{"formula": "PbLa2SnO6", "sg": "R3", "xc": "SCAN+rVV10", "computed band gap [eV]": 2.99}
{"formula": "La₃AuCu₂", "sg": "P4/mmm", "case": "lattice fixed to that of La₃AuZn₂", "xc": "HSE12", "computed band gap [eV]": 0.00}
{"formula": "Al₃BN₄", "sg": "P4̄3m", "xc": "LAK", "computed band gap [eV]": 4.40}
{"formula": "InPS2Se2", "sg": "C2", "xc": "LDA", "computed band gap [eV]": 1.68}
{"formula": "CaMnCr4Se8", "sg": "F-43m", "case": "-1% uniaxial strain along [111]", "xc": "HSE06", "computed band gap [eV]": 1.29}
{"formula": "Ag₂VPO₆", "sg": "C2/m", "case": "-2% isotropic strain within the (010) plane", "xc": "AM05", "computed band gap [eV]": 1.66}
{"formula": "TaRuAl", "sg": "I4mm", "xc": "HSE06", "computed band gap [eV]": 0.00}
{"formula": "Mg5Se2STe2", "sg": "Cm", "xc": "MS0", "computed band gap [eV]": 2.65}